According to HISS, a (001) film of TiTaSn (around 7 Å in thickness) has an electronic density of states near the Fermi level (within about 0.2 eV) of 0.513 states/eV per atom. According to r2SCAN meta-GGA, ZrCoGe (010) (Pnma) (5.8 Å thick film) has an electronic density of states near the Fermi level (within about 0.2 eV) of 0.646 states/eV per atom. At the DFT (PBEsol) level, the (11-20) surface of BaRhZn2 (R3m) (8.7 Å film) shows an electronic density of states near the Fermi level (within about 0.2 eV) of 0.480 states/eV per atom. According to HSEsol+SOC, LaYRuCu (F-43m) has an electronic density of states near the Fermi level (within about 0.2 eV) of 0.540 states/eV per atom and a mean Fermi speed of 5.562 10⁵ m/s. At the r²SCAN+rVV10 level, the (100) surface of W2CoPt (I4/mmm) (5.6 Å film) (remark: doubtful) shows an electronic density of states near the Fermi level (within about 0.2 eV) of 1.041 states/eV per atom. At the WC level, a (100) film of ScAlGe (approximately 8 Å thick, indexed in the unit cell of the ordered structure) shows an electronic density of states near the Fermi level (within about 0.2 eV) of 0.514 states/eV per atom. According to SCAN+rVV10, a (10-10) film of Ta2Nb (about 12 Å thick ({211} on the underlying cubic axes)) has an electronic density of states near the Fermi level (within about 0.2 eV) of 1.392 states/eV per atom. At the SOGGA level, the (110) surface of Sc5Sb4S (I4/mmm) (8.6 Å film) shows an electronic density of states near the Fermi level (within about 0.2 eV) of 0.334 states/eV per atom. At the r2SCAN meta-GGA level, Sr2IrNiO6 (I4/m) (remark: doubtful: the run may have ended in a false, metastable or unconverged electronic or spin state) shows an electronic density of states near the Fermi level (within about 0.2 eV) of 0.727 states/eV per atom and a DOS spin polarization near E_F of -8.10 %. At the r2SCAN meta-GGA level, RuCo2Ni (11-20) (R3m) (3.8 Å thick film) shows an electronic density of states near the Fermi level (within about 0.2 eV) of 1.010 states/eV per atom, a DOS spin polarization near E_F of -41.92 % and a highest spin magnetic moment among all atomic sites of 2.156 μB. According to DFT-LDA, Cr4N (110) (Fdd2) (9.4 Å thick film) has an electronic density of states near the Fermi level (within about 0.2 eV) of 0.968 states/eV per atom. At the DFT (PBEsol) level, the (10-11) surface of CaY3 (P63/mmc) (8.5 Å film) shows an electronic density of states near the Fermi level (within about 0.2 eV) of 2.184 states/eV per atom. According to DFT-LDA, TiTaWAl (110) (P4mm) (11.5 Å thick film) has an electronic density of states near the Fermi level (within about 0.2 eV) of 0.798 states/eV per atom. According to DFT-LDA, Y2RhNiAl (Imm2) has an electronic density of states near the Fermi level (within about 0.2 eV) of 0.794 states/eV per atom. According to DFT (PBEsol), B2 VRu (110) (Pm-3m) (4.2 Å thick film) has an electronic density of states near the Fermi level (within about 0.2 eV) of 1.149 states/eV per atom. At the DFT (PBEsol) level, a (010) film of ScZrZn3 (thickness ≈ 13 Å, indices referred to the ordered cell, Er substituted for the outermost Sc) shows an electronic density of states near the Fermi level (within about 0.2 eV) of 2.035 states/eV per atom, a DOS spin polarization near E_F of -62.61 % and a highest spin magnetic moment among all atomic sites of 2.432 μB.